{"compound": "Si(110), with one H on each top Si atom", "system": "Ru atom (in HO4Ru; bonded to H and 4 O, and to 2 Si of the surface) of reacted RuO4 (split into HO3Ru (with H from the slab, on Si) and O (on Si)), coverage 0.80 per nm²", "method": "HSE06 ΔSCF on r2SCAN+rVV10 geometries", "remark": "its lab check passed, but had no case like this; its calibration, in a metal, may not carry over; other products may be lower; less sure for a transition metal in a compound", "binding energy Eb of the ruthenium 3d5/2 level with respect to the vacuum level of the surface without adsorbates (calibrated to one measured line) [eV]": 285.41}
{"compound": "cubic Cu", "space_group": "Fm-3m", "system": "decohesion at a (100) layer of tantalum atoms substituting for copper, 3.92 Ta per nm² or 1 per 4 primitive cells of the plane, neutral cell, cut between atomic planes 1.79 Å apart", "method": "DFT (r2SCAN)", "cohesive stress at a rigid separation of 2.2 Å [GPa]": 5.40}
{"compound": "amorphous Al2O3/amorphous InGa3Zn2O8 heterostructure", "system": "O vacancy with added S (charge +2; 1.4 Å into the amorphous InGa3Zn2O8 from the interface; nearest its centre are S at 0.0 Å, O at 1.7 Å and Al at 2.3 Å) in a stack", "method": "PBEsol on HSE06 geometries", "remark": "atoms' shifts narrowly missed their lab check; one small model of the interface; includes a wider rearrangement of the stack; an unsure alignment; atoms move off their sites", "O 1s ΔBE due to the defect (initial state, single atom, r = 1.7 Å from the defect centre) [eV]": 2.34, "Al 2p ΔBE due to the defect (initial state, single atom, r = 2.3 Å from the defect centre) [eV]": 0.01, "Zn 2p ΔBE due to the defect (initial state, single atom, r = 2.5 Å from the defect centre) [eV]": 0.96, "In 3d ΔBE due to the defect (initial state, single atom, r = 2.6 Å from the defect centre) [eV]": 0.55, "initial-state O 1s BE shift due to the defect for the atom with the lower of 2 distinct values 2.9 Å from its center [eV]": 0.11, "initial-state O 1s BE shift due to the defect for the atom with the higher of 2 distinct values 2.9 Å from its center [eV]": 0.62}
{"compound": "bare C54-TiSi2(001)", "system": "surface Ti atom (bonded to 8 Si, and to O of the adsorbate; level with the adsorbate-free surface's top heavy atom; one of 2 alike) beside intact adsorbed SO2, coverage 0.64 per nm²", "method": "RPBE ΔSCF on r2SCAN+rVV10 geometries", "remark": "its lab check passed, but had no case like this; the thin slab distorts; the surface is metastable, as it has a lower form; at best metastable, as a reacted form is lower", "EB(Ti 2p3/2) − EB(substrate Ti 2p3/2) [eV]": 0.51}
{"compound": "ZrHfO4", "space_group": "Pc", "system": "strontium at the hafnium position neighboring tungsten at the hafnium position (Sr_Hf–W_Hf), polar orthorhombic phase, Hf and Zr in alternate (001) planes, charge +1, spin 1/2, about C1 symmetry, nucleus: Hf with 7 O at 2.03 to 2.27 Å, 2.08 Å from the atom with the most spin", "method": "PBEsol on HSE06 geometries", "remark": "this charge is never the stable one; the isotropic part lacks core polarization", "¹⁷⁷Hf Fermi contact hyperfine interaction [MHz]": -18.4, "¹⁷⁷Hf anisotropic hyperfine parameter b (A∥ = a + 2b) [MHz]": -0.73}
{"compound": "hexagonal La2O3", "system": "manganese at the lanthanum position (Mn_La), charge +1, spin 3/2, about Cs symmetry, nucleus: La with 7 O at 2.32 to 2.71 Å, 3.36 Å from the atom with the most spin, mean of 3 alike", "method": "r2SCAN on HSE06 geometries", "remark": "this charge is never the stable one", "net unpaired spin inside the atomic Voronoi polyhedron [electrons]": 0.005}
{"compound": "Ru(CH3CH(CH2)CH3)Cl(CO)3 adsorbed on a (110)-oriented RuAl substrate with a mixed Al/Ru terminating layer", "method": "rev-vdW-DF2", "remark": "this method missed its lab check; a ligand is bound by another atom than usual", "ΔEf (vs. Ru(s), CH4(g), H2O(g), HCl(g), H2(g)) [eV]": 3.93}
{"compound": "amorphous In-Ga-Zn oxide (In:Ga:Zn = 5:1:6)", "system": "Zn atom (bonded to 4 O; 2.04 Å from the defect) at an O vacancy holding two H (charge +2; as one H on metal and a hydroxyl; the missing O was bonded to 4 Zn; nearest metals Zn at 1.9 Å, Zn at 1.9 Å, Zn at 2.0 Å, Zn at 2.0 Å and Ga at 3.6 Å)", "method": "DFT (r2SCAN)", "remark": "such values missed their lab check; a learned potential made the glass", "⁶⁷Zn C_Q [MHz]": 37.2, "asymmetry parameter of the nuclear quadrupole interaction": 0.30}
{"compound": "reaction (Cp)* → cyclo[CCHCHCHCH]* + H* on Ir(211) precovered with 5.5 O per nm²", "system": "1.09 nm² cell", "method": "rev-vdW-DF2", "remark": "not checked against measurements", "reaction energy relative to isolated adsorbed species, without coadsorbate interactions [eV]": 0.17}
{"compound": "HBr adsorbed on Br-precovered (7.4 nm⁻²) Si-terminated Mo3Si(110)", "system": "1.35 nm² cell", "method": "optB88-vdW//rev-vdW-DF2", "remark": "the same calculation in rev-vdW-DF2 missed its lab check on clean surfaces", "adsorption energy (negative values indicate binding) [eV]": -0.30}
{"compound": "a-InZnO (In:Zn = 5:1)", "system": "O atom (neighbours In at 2.08 Å (which has 5 O), In at 2.14 Å (5 O), In at 2.20 Å (6 O), Zn at 2.28 Å (5 O); 3.66 Å from the defect) at an O vacancy holding two H (charge 0; as two H on metals; the missing O was bonded to 3 In; nearest metals In at 1.8 Å, In at 2.2 Å, In at 2.3 Å, In at 3.1 Å and In at 3.3 Å)", "method": "LAK ΔSCF on r2SCAN geometries", "remark": "not checked against measurements; a learned potential made the glass; includes a lasting rearrangement of the glass", "O 1s core-level binding energy shift relative to the O average in the defect-free film [eV]": -0.31}
{"compound": "near-interfacial V_Si center in a Si3N4-on-Si(001) stack", "system": "9.3 Å into the Si from interface 1, at a site bonded to 4 Si", "method": "hybrid DFT (HSE06)", "remark": "one site in one model; a nearby site is lower; a lower state of another sort isn't counted; the defect moves or rebonds away from this site; this method missed its lab check", "energy of the 0/-1 charge transition level above the valence-band maximum of silicon [eV]": 0.58, "EC − Et (0/-1, Si) [eV]": 0.54, "Et − Ev (0/-1), a-Si3N4 [eV]": 2.16, "energy from the 0/-1 transition level up to the amorphous Si3N4 CBM [eV]": 2.29}
{"compound": "amorphous Ga-Zn oxide (Ga:Zn = 2:1)", "system": "O atom (bonded to 1 Ga and 3 Zn at 1.89 to 2.12 Å), defect-free, quenched sample 3", "method": "r2SCAN with semicore states", "remark": "such values missed their lab check; a learned potential made the glass", "¹⁷O quadrupolar coupling constant C_Q [MHz]": -1.56}
{"compound": "(101)-oriented alpha-cristobalite SiO2 with 4.9 Q3 Si-OH surface sites per nm²", "system": "band of the Si-O stretch of OH bonded to Si (3 modes per cell) at the reacting site after the step O-HfCl3* + MeNH2 → O-HfCl2(NHMe)* + HCl (earlier: HfCl4 binds at O-H and loses Cl as HCl), 1.6 nm² cell", "method": "r2SCAN+rVV10", "remark": "such values missed their lab check in r2SCAN+rVV10; the product may have lower forms", "harmonic band position averaged over modes with intensities as weights [cm-1]": 967, "harmonic band position after H → D exchange [cm-1]": 954}
{"compound": "O vacancy occupied by a single H atom in amorphous In-Hf-Zn-O (In:Hf:Zn = 3:1:2)", "system": "charge 0, with H bonded to In at 1.94 Å, In at 1.97 Å, and 2.72 Å from the nearest O", "method": "DFT (r2SCAN)", "remark": "a learned potential made the glass", "H Bader charge [e]": -0.51}
{"compound": "thermal ALD of Mo2N by sequential Mo(CO)6 and then N2H4 exposures on Mo/N-terminated β-phase Mo2N(001)", "system": "doses: 10 Pa for 2 s then 100 Pa for 10 s, with 5 s purges", "method": "a mean-field microkinetic model on rev-vdW-DF2 (worse than guessing on published processes)", "remark": "this model missed its lab check; the model lacks some of a nitride's states, so a lack of growth may be false; growth from the precursor alone may be false; the model has no sink for the precursor's carbon, so any that stays limits growth; saturation is unsure, as dense layers rebuild the surface; unlimited, CVD-like growth from an endless supply of gas, off the film's composition, with solid C favoured; the amount may depend on the film's assumed reach; the precursor alone deposits more if its residues can form a compound", "net Mo loading per cycle at T = 400 °C [atoms/nm²]": 3000, "net N loading per cycle at T = 400 °C [atoms/nm²]": 3000}
{"compound": "a single In adatom on bare cubic TaN(100), distorted", "system": "unreacted with the surface", "method": "RPBE", "remark": "the same calculation in r2SCAN+rVV10 missed its lab check; a soft, vacancy-free slab, unlike the real crystal", "binding energy relative to the free atom (positive = bound) [eV]": 1.64}
{"compound": "monoclinic HfO2", "system": "tungsten at the hafnium position neighboring a hafnium monovacancy (W_Hf–V_Hf), charge -3, spin 1/2, about C1 symmetry, nucleus: O with 3 Hf at 2.08 to 2.27 Å and 1 W at 2.31 Å, 2.31 Å from the atom with the most spin", "method": "hybrid DFT (HSE06)", "¹⁷O A-tensor eigenvalue of smallest magnitude [MHz]": 0.22, "principal component of A(¹⁷O) with the second-largest magnitude [MHz]": -1.33, "oxygen-17 hyperfine interaction tensor eigenvalue farthest from zero [MHz]": -9.80, "core-polarisation term of the isotropic ¹⁷O HFCC [MHz]": 1.17}
{"compound": "otherwise clean 2×4-reconstructed GaP(001) with mixed (heteronuclear) dimers", "system": "reaction H2(g) + Cl* → H* + HCl(g) (exchange with a surface group; the molecule's H atom bonds to the surface group's Cl atom, and the rest of the molecule stays on the surface) at a surface Ga atom, a neighbouring P bears H, 2.36 nm² cell", "method": "r2SCAN+rVV10", "zero-point energy correction to the activation barrier from the adsorbed state [eV]": 0.05, "zero-point energy of the transition state relative to that of the isolated reactants [eV]": 0.09, "zero-point energy correction to the adsorption energy before reaction [eV]": 0.04, "zero-point vibrational energy (ZPVE) correction to the energy of reaction, from separated reactants to separated products [eV]": 0.07}
{"compound": "cubic AlNi", "space_group": "Pm-3m", "system": "vacancy-mediated ruthenium diffusion, starting from Ru on Al's site and a vacancy of Al, whose lowest pair has Ru moved to Ni's site", "method": "DFT (r2SCAN)", "Bader atomic charge of ruthenium in the transition-state configuration [e]": -0.70, "Ru magnetic moment at the saddle point [μ_B]": 0.54, "relaxation volume ΔV_rel at the transition state [Å³]": 0.9, "shortest Ru-Ni interatomic distance at the saddle point [Å]": 2.50, "shortest Ru-Al interatomic distance at the saddle point [Å]": 2.65}
{"compound": "(0001) slab in vacuum with 6 cation layers cleaved from bulk wurtzite GaN (space group P6_3mc)", "system": "2×2 cell, with 1 × (N³⁻ added on the positive face and N³⁻ taken off on the negative face) per 35 Å² cell", "method": "r2SCAN+rVV10", "remark": "not checked against measurements", "average Bader charge on the cations of cation plane 1, counting from the surface with positive polarization charge [e]": 1.55, "average Bader charge on the cations of cation plane 2, counting from the surface with positive polarization charge [e]": 1.61, "average Bader charge on the cations of cation plane 3, counting from the surface with positive polarization charge [e]": 1.62, "average Bader charge on the cations of cation plane 4, counting from the surface with positive polarization charge [e]": 1.62, "average Bader charge on the cations of cation plane 5, counting from the surface with positive polarization charge [e]": 1.62, "average Bader charge on the cations of cation plane 6, counting from the surface with positive polarization charge [e]": 1.48}
{"compound": "defect complex of an oxygen vacancy and an added sulfur atom near the a-Al2O3/a-In3GaZn2O8 heterointerface", "system": "0.4 Å into the amorphous In3GaZn2O8 from interface 1", "method": "HISS", "remark": "one site in one model; a lower structure may be missing; the passivant doesn't stay bonded at the defect; includes a wider rearrangement of the stack; an unsure charge correction; its depth differs with its charge; not checked against measurements", "binding energy Eb referenced to an isolated S atom, positive for a bound state, for the Fermi level at the valence band maximum of amorphous In3GaZn2O8 [eV]": 12.06, "E_bind of S (isolated-atom reference, positive = stable against loss of the atom), EF at mid-gap of amorphous In3GaZn2O8 [eV]": 5.69}
{"compound": "LiF surface with (100) orientation", "system": "ligand transfer F* + SnCl4 → Cl* + SnFCl3, which hands Cl to a top Li atom (originally bonded to 5 F), 1.18 nm² cell", "method": "HSE06-D3(BJ)//r2SCAN+rVV10", "remark": "r2SCAN+rVV10 missed its lab check on barriers; no saddle was found", "energy barrier from the adsorbed state [eV]": 1.31, "highest overall barrier between any state and a later state, with the desorption step counted [eV]": 1.31}
{"compound": "Ta", "space_group": "Im-3m", "system": "Be migration by the interstitial mechanism", "method": "RPBE on r2SCAN geometries", "remark": "the same calculation in r2SCAN missed its lab check", "highest saddle-point energy relative to the substitutional solute [eV]": 1.71}